Simulation summary

Calculations on the reaction Ru(tmm)(CO)3 → Ru(tmm)(CO)2* + CO (Ru(tmm)(CO)3 = tricarbonyl(trimethylenemethane)ruthenium) at a full inhibitor layer of butanoic acid (bound by nPrCOOH + OH* → C4H7O2* + H2O; 0.7 per nm²) on methylated amorphous SiO₂ with 2.8 Si-CH₃/nm² and 1.4 OH/nm² (model of SiOCH) (slab cell with a surface area of 1.45 nm²) with r²SCAN+rVV10 (remark: an unconfirmed saddle; one patch of a glass that a learned potential made; the slab may have a lower form) yield an atoms-in-molecules (AIM) charge of the reacting O atom at the transition state of -1.67 e, an atoms-in-molecules (AIM) charge of the reacting Ru atom at the transition state of 0.87 e and an atoms-in-molecules (AIM) charge of the reacting C atom at the transition state of 1.14 e.
Calculations on the TaF₇²⁻ ion in water solution (capped trigonal prismatic, singlet) with B3LYP-D4/C-PCM with 12 explicit outer waters yield a Ta–F bond length (avg.) of 1.984 angstrom, a hydrogen-bond number N_HB (donor: solute, acceptor: outer waters) of 0.00 and a number of H-bonds accepted from outer-shell waters of 8.
With B2GP-PLYP-D3(BJ)//ωB97X-D3(BJ), we obtain for the gas-phase dissociative ionization e⁻ + Mo(iPr)Cl5 → MoCl5⁺ + iPr + 2 e⁻ (remark: not checked against measurements) a thermodynamic threshold energy at 0 K of 9.57 eV.
Calculations on Ni/Si-terminated NiSi(111) with one Si atom in the outermost plane replaced by Al (indexed with b < a < c) with BEEF-vdW on rescaled rev-vdW-DF2 geometries (remark: the same calculation in rev-vdW-DF2 missed its lab check on pure metals) yield an E_sub (Al replacing Si, solid Al and Si as references) of -0.13 eV and a solute segregation energy (zero at the corresponding site 4.9 Å deep, negative where this site is more stable) of 0.00 eV.
Calculations on the band of the antisymmetric Mo-O stretch of O bonded to In and Mo (2 modes per cell) at the reacting site after the step O-H* + MoO2Cl2 → O-MoO2Cl* + HCl on In₂O₃(111) (bixbyite, hydroxylated, 3.4 bridging OH/nm²) (A_cell = 1.8 nm²) with r²SCAN+rVV10 (remark: not checked against measurements; the product may have lower forms) yield an IR intensity per cell from the dynamic dipole normal to the surface of 5.4 km/mol.
Calculations on the (7 -1 1) surface of Cu (Fm-3m) (unreconstructed, vicinal to (100)) with GGA-PBEsol (remark: not checked against measurements) yield a γ_surf of 1.87 J/m2.
With transition-state theory on rev-vdW-DF2//r²SCAN+rVV10, we obtain for HfCl4 adsorbed on a full inhibitor layer of acetic acid (bound by AcOH + OH* → C2H3O2* + H2O; 6.7 per nm²) on a-HfO₂ (6.7 OH/nm²) (1.19 nm² slab cell, gas phase at 10 Pa) (remark: not checked against measurements; one patch of a glass that a learned potential made; with estimated vibrations) a lg θ_eq for molecular adsorption at 250 °C, with no reactions considered of -2.4.
With PBE0-D3(BJ), we obtain for gaseous CuI2 (remark: spin-orbit coupling is treated only roughly) a dipole moment μ of 0.00 D, an E_HOMO of -7.59 eV, a theoretical HOMO-LUMO separation of 1.88 eV, an E_ZPE of 3.6 kJ/mol, an absolute entropy at 298 K (standard state) of 316 J/(mol K) and a wavenumber of the strongest IR-active mode in the harmonic approximation of 332 1/cm.
With HSE06 on r²SCAN+rVV10 geometries, we obtain for polar orthorhombic (Pca21) Hf0.5Zr0.5O2 with Gd on 12.5% of the cation sites and Nb on 12.5% of the cation sites (stress-free, one quasi-random Hf12Zr12Gd4Nb4O64 cell, uniform polarization reversal with oxygen crossing the cation planes, through Pbcm) (remark: not checked against measurements) an energy barrier to polarisation reversal, ΔE_b of 147.3 meV per formula unit.
Calculations on lead on the ruthenium sublattice at the γ_us configuration for (0001) slip by 1/3[11̄00] in Ru (P6₃/mmc) with r²SCAN yield a Bader charge on Pb at the site closest to the fault plane of 0.30 e, a nearest-neighbor distance of Pb on the site nearest the fault plane of 2.715 angstrom, a Bader charge of Pb far from the fault of 0.34 e, a d_NN(Pb) far from the fault of 2.744 angstrom and a ΔV_rel at a site remote from the fault plane of 8.1 Å^3.
Calculations on the perovskite phase of PbTiO₃ ((001) film at +2% biaxial strain, space group Amm2) with GGA-PBEsol (remark: not checked against measurements) yield a strain energy relative to the unstrained cell of 56.3 meV per formula unit and an average in-plane normal stress (positive in tension) of 3.0 GPa.
Calculations on the sixth transition state in the aqueous cleavage of the Si-N bond of Si(NH2)3-N(SiH3)2 (a cluster model of silicon nitride) by acid hydrolysis with H3O⁺ (3 further explicit waters, etchant at 1 mol/L, associative path; at this point: Si-N breaks) with ωB97M-V/SMD//B3LYP-D4 yield a Wiberg bond order (WBO) of the silicon–nitrogen bond to the leaving group of 0.16, an IAO partial charge of the central Si of 1.76 e and a charge of the departing N atom in the intrinsic atomic orbital basis of -1.13 e.
With PBE0-D3(BJ)//ωB97X-D3(BJ), we obtain for the gas-phase dissociative electron attachment e⁻ + GeF3Br → GeF3⁻ + Br (remark: not checked against measurements) a thermodynamic threshold energy at 0 K of -0.30 eV.
Calculations on oxygen interstitial in an amorphous Al₂O₃ capacitor stack with Pt(111) electrodes (interface 1, 3.9 Å on the electrode side, density per area 9.9×10¹³ cm⁻²) with GGA-PBEsol (remark: one site in one model) yield a net atomic charge of O from Bader analysis of -0.75 e.
Calculations on an isolated pair of neutral Li and Cu atoms (lowest electronic state found, positive if the Cu end is positive) with scalar-relativistic r²SCAN yield a μ(R = 1.3 Å) of -3.55 D, a μ(R = 1.4 Å) of -3.56 D, a μ(R = 1.5 Å) of -3.62 D, a μ(R = 1.6 Å) of -3.72 D and a μ(R = 1.8 Å) of -4.00 D.
With RPBE//r²SCAN+rVV10, we obtain for the reaction OH(surface) + HBr(g) → Br(surface) + H2O(g) on hydroxylated β-Ga2O3(010), with 5.8 terminal OH and 5.8 bridging OH per nm², after replacing 0.7 OH per nm² by Br (1.37 nm² cell) (remark: not checked against measurements) a mean energy change of the reaction on going from zero to this coverage of -0.61 eV.
With r²SCAN+rVV10, we obtain for F2 adsorbed on bare amorphous InGaZnO4 (coverage 0.86 per nm², intact) (remark: not checked against measurements; one small patch, and a learned potential made the glass; at best metastable, as a reacted form is lower in r2SCAN+rVV10) an electronic adsorption energy ΔE_ads, exothermic negative of -0.21 eV.
With HSE, we obtain for the H-N pair (Hᵢ–N_Si) in diamond cubic Si (global-minimum configuration found for each charge state) a ΔE^f (q = 0, hydrostatic, ΔV/V_0 = -1.5%) of -131 meV, a ΔE^f (q = 0, hydrostatic, ΔV/V_0 = +1.5%) of 124 meV, a formation energy shift for q = 0 under -2% in-plane biaxial strain on (001), energetically preferred orientation of -251 meV, a formation energy shift for q = 0 under +2% in-plane biaxial strain on (001), energetically preferred orientation of 182 meV, a change in defect formation energy at -1% strain under uniaxial stress along [110] for charge state 0, most favorable orientation of -137 meV and a change in defect formation energy at +1% strain under uniaxial stress along [110] for charge state 0, most favorable orientation of -40 meV.
Calculations on MoCl₅ on Mo(321) with RPBE//rev-vdW-DF2 (remark: the same calculation in rev-vdW-DF2 missed its lab check on binding energies; some starts fell apart, so it may be short-lived) yield an adsorption free energy in the harmonic approximation at 200 °C and 10 Pa of -3.39 eV, an adsorption free energy in the harmonic approximation at 300 °C and 10 Pa of -3.10 eV and an adsorption free energy in the harmonic approximation at 400 °C and 10 Pa of -2.82 eV.
With PBEsol + Landauer transport, we obtain for the bcc Mo(110) / Mo-terminated A15 Mo3Al(001) junction (stack given from the bottom up, 14/4 in-plane cell matching, maximum strain 2.3%, parallel close-packed rows) (remark: the same calculation in r2SCAN missed its lab check on sharp joins of pure metals; an idealized interface; may not be converged; a lower structure may exist) a specific resistance of 1.97 fΩ m², a ⟨R⟩ for electrons impinging from the bottom Mo lead of 74.7 %, a mean electron reflection probability, upper Mo₃Al side of 46.0 % and a G/A (Landauer) of 0.3066 ×10¹⁵ S/m².
Calculations on the Be–Co pair (neutral atoms, isolated) (lowest electronic state found, classical scattering, repulsive part of the potential, vs. center-of-mass energy) with scalar-relativistic ωB97M-V (remark: not checked against measurements) yield a momentum-transfer cross section at 100 eV of 1.61 Å², a momentum-transfer cross section at 300 eV of 0.876 Å², a momentum-transfer cross section at 1000 eV of 0.369 Å² and a momentum-transfer cross section at 3000 eV of 0.147 Å².
Calculations on the reaction Si-OH + H2 → Si-H + H2O of one molecule with one Si-OH bond in a-SiO₂ with OH:Si = 1:6 (Si₃₆O₇₅H₆ cell) (at one 1.62 Å bond picked as typical, with the attacked Si bonded to 4 O, and the leaving O to 1 H and 1 Si at an angle of 124° to the bond, at the transition state) with r²SCAN+rVV10 (remark: the glass is a bond-switching model) yield an imag. freq. (rest of host fixed) of 1211 1/cm, a Si–O distance (attacked atom to leaving atom) of 1.81 angstrom, an interatomic distance from the attacked Si center to the attacking H of the reacting molecule of 1.72 angstrom, a distance between the attacking H of the molecule and the transferred H of 1.11 angstrom and a leaving O–transferred H separation of 1.14 angstrom.
With LDA on r²SCAN+rVV10 geometries, we obtain for the CoSi₂(001)/Pca2_1-Hf₀.₅Zr₀.₅O₂(001)/CoSi₂(001) junction in short circuit with Si termination of both electrodes (thickness 16 cation planes, ordered alloy, CoSi₂ (fluorite structure) strained to the film, abrupt single-domain model, P relative to cubic fluorite) (remark: not checked against measurements; the electrode is strained by up to 5.1%) an E_z in the film (+z along the out-of-plane polarization) of 0.0 MV/cm.
With dielectric-dependent r²SCAN hybrid on r²SCAN geometries, we obtain for In substituting for Zn at a mixed (a+c) threading dislocation in ZnO (zinc oxide) (P6₃mc) (1/3⟨11-23⟩ dislocation on (11̄00), line parallel to [0001], energetically preferred core among those found, defect–defect distance along the line 10.4 Å) (remark: the same calculation in r2SCAN missed its lab check in Si; may not be converged with the cell's size) a defect–dislocation interaction energy at defect charge q = +1, with attraction counted as positive of 0.76 eV.
Calculations on HF-induced Si–O bond scission in Si(CH₃)₂(OH)–OSiH₃ (low-k OSG cluster model) in water (extra explicit waters: 3, etchant: 1 M, mechanism: associative) with PBE0-D3(BJ)/SMD//B3LYP-D4 (remark: this method missed its lab check; the change with temperature is unreliable) yield a decadic logarithm of the Eyring–Polanyi rate per bond in s⁻¹ at 80 °C with etchant at 1 mol dm⁻³ of -1.1.
Calculations on gaseous Mo(cod)(CO) (name: carbonyl(1,5-cyclooctadiene)molybdenum) with ωB97M-V//ωB97X-D3(BJ) yield a ΔE_relax (cation, neutral geometry → cation geometry) of -0.50 eV and an anion relaxation energy (E_relaxed − E_neutral geometry) of -0.59 eV.
With HSE06 ΔSCF on r²SCAN+rVV10 geometries, we obtain for a surface Zr atom (bonded to 6 O, and to N of the adsorbate; 1.5 Å below the adsorbate-free surface's top heavy atom) beside intact adsorbed SiMe3(NMe2) on hydroxylated monoclinic ZrO2(-111), with 4.5 bridging OH per nm² (coverage 0.75 per nm²) (remark: its lab check passed, but had no case like this; a bond of the surface opens; less sure for a transition metal in a compound) a binding energy offset of the zirconium 3d5/2 photoemission peak from the substrate's own peak of -0.09 eV.
Calculations on reacted SiH3Cl (split into ClSi (on Ir) and 3 × H (on Ir)) on bare (111)-oriented iridium surface (adsorbate coverage of 0.98 per nm²) with r²SCAN on r²SCAN+rVV10 geometries (remark: other products may be lower) yield an adsorbate-modified work function of 5.14 eV.
With RPBE ΔSCF on r²SCAN+rVV10 geometries, we obtain for a surface Ta atom (bonded to H and 10 Ta, and to O of the adsorbate; level with the adsorbate-free surface's top heavy atom) beside reacted EtOH (split into C2H5O (on Ta) and H (on Ta)) on bare (110)-oriented tantalum surface (adsorbate coverage of 0.81 per nm²) (remark: other products may be lower) a Ta 4f7/2 core-electron binding energy (CEBE) from E_F on a scale anchored to one measured line of 22.19 eV and a binding energy offset of the tantalum 4f7/2 photoemission peak from the substrate's own peak of 0.62 eV.
Calculations on the 8-cation-layer α-Al₂O₃(0001) slab (corundum, R3̄c) in vacuum (indices for (a, b, c) = (4.8, 4.8, 13.0) Å, 1 HCl(ads) per 20 Å² on each side) with r²SCAN+rVV10 (remark: not checked against measurements; sensitive to the arrangement of H) yield an unsigned vacuum potential jump ΔV_vac between opposite faces of 0.00 eV and a change in ionization potential relative to the bare film (from the bulk VBM, averaged over both surfaces) of 2.56 eV.
With RPBE ΔSCF on r²SCAN+rVV10 geometries, we obtain for an N atom (bonded to H and 2 C, and to Ru of the surface) of intact adsorbed HNEtMe on bare RuAl(110) (coverage 1.00 per nm²) (remark: its lab check passed, but had no case like this) a N 1s core-electron binding energy (CEBE) from E_F on a scale anchored to one measured line of 400.06 eV.
Calculations on the Si–vacancy pair (V_Al–Si_Al) in Al (Fm3̄m) (in the lowest-energy configuration along its migration path) with r²SCAN (remark: a rival form or path lies close; the same calculation in PBEsol missed its lab check) yield a defect relaxation volume of -6.7 Å^3.